trigonal MgSe2Zn (#156) by SevenNet-l3i5 (machine-learned potential) (remark: without LO-TO splitting) -> highest Γ-point phonon frequency 301 cm⁻¹